Task: estimate the r2SCAN+D4 result for Cl4 Cu1 Ga1 [P-42c].
Answer: shear modulus of elasticity 9 GPa and Young's modulus 22 GPa

Q: What does a calculation of the electrons' pair interaction (RPA screening on LDA's bands) give for HfRuP [P-62m]?
A: The dimensionless screened Coulomb repulsion μ is 0.38.

Task: estimate the r²SCAN result for the (001) surface of B1 Mn1 Si1 [I4mm] (non-spin-polarized) (remark: may be polar).
Answer: surface energy γ 2.89 J m-2

Q: What does r²SCAN give for the (21-31) surface of Ga1 O12 Sc3 Zr3 [R3]?
A: The surface energy γ is 1.09 J m-2.